Calculated properties

1. monoclinic AsSb4P (space group Cm): DFT-LDA (remark: doubtful: it includes the strain energy of another functional's geometry) ΔH_mix relative to AsP5 (Cm) and AsSb5 (Cm) 11.73 meV/atom